First-principles data

r2SCAN+D3(BJ) run on tetragonal Cd3SnSe4 (space group I-42m), (100) surface plane, film 15.6 angstroms in thickness (remark: doubtful: it includes the strain energy of another functional's geometry) finished: surface energy = 0.71 J/m²
OFR2 run on orthorhombic InAl3As3Sb (space group Amm2), neutral indium antisite on the antimony site, pure-element reservoirs, 32-atom supercell (remark: doubtful: it includes the strain energy of another functional's geometry) finished: formation energy = 2.23 eV
DFT-PBEsol run on tetragonal Pd4Au4Ag (space group I4/mmm), (100) surface plane, film 8.4 angstroms in thickness finished: surface energy = 1.65 J/m²
DFT (r2SCAN) run on orthorhombic Pb3SnSSe3 (space group Amm2), neutral tin antisite on the sulfur site, 32-atom supercell finished: mean outward shift of the defect site's first shell of neighbours = 0.047 Å, largest shift of a host atom = 0.431 Å
DFT-PBEsol run on trigonal RbMgCrBr6 (space group P312), (11-20) surface plane, film 6.6 angstroms in thickness finished: surface energy = 0.20 J/m²
hybrid DFT (HSE06) run on tetragonal LaTa2Ir2 (space group I4/mmm), neutral lanthanum-site vacancy, 25-atom supercell finished: density of states within about 0.4 eV of the Fermi level = 0.522 states/eV per atom
DFT-PBEsol run on L10 NiFe, (110) surface plane, film 8.7 angstroms in thickness finished: density of states within about 0.2 eV of the Fermi level = 0.878 states/eV per atom, spin polarisation near the Fermi level = -59.27 %, largest spin moment on one atom = 2.888 μB
HSE12s run on tetragonal Mg5Ag4Cu (space group P4/mmm), (101) surface plane, film 12.6 angstroms in thickness (remark: doubtful: it includes the strain energy of another functional's geometry) finished: surface energy = 1.03 J/m²
hybrid DFT (HSE06) run on CrB-type NbB, (100) surface plane, film 4.9 angstroms in thickness (remark: doubtful: it includes the strain energy of another functional's geometry) finished: surface energy = 4.18 J/m²
DFT-PBEsol run on rhombohedral Ga7AlAsSb7 (space group R3m), neutral antimony antisite on the gallium site (site 6 of 7), 48-atom supercell finished: mean outward shift of the defect site's first shell of neighbours = 0.263 Å, largest shift of a host atom = 0.338 Å
hybrid DFT (HSE06) run on trigonal In2Al2NP3 (space group P3m1), (11-20) surface plane, film 3.8 angstroms in thickness finished: calculated smallest direct gap = 3.017 eV
hybrid DFT (HSE06) run on tetragonal YAu2Ga2 (space group P4/nmm), (100) surface plane, film 6.4 angstroms in thickness finished: work function = 4.28 eV
hybrid DFT (HSE06) run on MgHgZnTe3 (space group Cm) finished: lattice constant a = 14.97 Å, lattice constant b = 4.516 Å, lattice constant c = 6.398 Å, density = 5.715 g/cm³, mean distance to the nearest neighbour = 2.715 Å, β of the conventional cell = 115.2 °
DFT (r2SCAN) run on orthorhombic WNi2 (space group Immm) finished: lattice constant a = 2.633 Å, lattice constant b = 3.606 Å, lattice constant c = 7.652 Å
DFT (r2SCAN) run on orthorhombic Ti4Ni2P3 (space group Amm2), substitutional vanadium impurity at the titanium site (site 1 of 3), substitution level 1/16 finished: density of states within about 0.4 eV of the Fermi level = 0.556 states/eV per atom
PBEsol+DMFT run on cubic CaNi3O4 (space group Pm-3n), neutral calcium-site vacancy, 32-atom supercell finished: largest lasting moment of a d shell in the paramagnet = 1.389 μB, largest instantaneous moment of a d shell = 1.670 μB